Simulation summary

We ran DFT (r2SCAN) on CePtSn in F-43m and found that its formation energy is -1.05 eV per atom.